DFT results

DFT (r2SCAN) run on Bi7Ga16WS32 (#79) finished: G = 21 GPa, E = 49 GPa